First-principles data

Hf1 O4 Zr1 (space group Pc), interstitial N, M$_{tot}$ = 0 μ_B at q = +1, M$_{tot}$ = 1 μ_B at q = 0 by HISS (remark: a lower electronic state was found; such values missed their lab check) → vertical optical ionization energy, electron to the conduction band, initial charge state 0 5.75 eV